| Compound | Space group | Case | Theory | DOS at EF [states/eV per atom] |
|---|---|---|---|---|
| (0 0 1)-oriented orthorhombic ZrTi₂N₃ surface | Immm | 9.3 Å thick | rev-vdW-DF2 | 0.351 |